{"compound": "bare NiAl(110)", "system": "surface Ni atom (bonded to 6 Al and 4 Ni, and to Mo of the adsorbate; 0.1 Å below the adsorbate-free surface's top heavy atom; one of 2 alike) beside reacted Mo(CO)6 (split into C5MoO5 (on Al and Ni) and CO (on Ni)), coverage 1.08 per nm²", "method": "r2SCAN+rVV10", "remark": "other products may be lower", "Ni-Al bond length (min) [Å]": 2.42, "d_max(Ni–Al) [Å]": 2.50, "minimum Ni–Ni bond length [Å]": 2.79, "longest Ni–Ni bond length [Å]": 2.93, "r(Ni_surf–Mo_ads) [Å]": 2.90}